Calculated properties

When a free-standing [001] nanowire (d = 1.07 nm) of IrSi (No. 62) (40 atoms per unit cell, composition Ir$_{20}$Si$_{20}$) is calculated with r2SCAN meta-GGA, the broken-bond fraction of the ideal bulk-truncated structure (bulk bonds ≤ 2.89 Å) is 24 % and the fraction of atoms with CN < CN_bulk in the ideal bulk-truncated structure is 65 %.
When a free-standing [010] nanowire (d = 0.99 nm) of PdSi (No. 62) (18 atoms per unit cell, composition Pd$_{9}$Si$_{9}$) is calculated with r2SCAN meta-GGA, the broken-bond fraction of the ideal bulk-truncated structure (bulk bonds ≤ 2.93 Å) is 27 % and the fraction of atoms with CN < CN_bulk in the ideal bulk-truncated structure is 72 %.
When a free-standing [100] nanowire (d = 1.02 nm) of Al$_{3}$Ti (No. 139) (D0₂₂ phase, 20 atoms per 1D unit cell, Al$_{15}$Ti$_{5}$) is calculated with r2SCAN meta-GGA, the broken-bond fraction of the ideal bulk-truncated structure (bulk bonds ≤ 3.24 Å) is 28 % and the fraction of atoms with CN < CN_bulk in the ideal bulk-truncated structure is 70 %.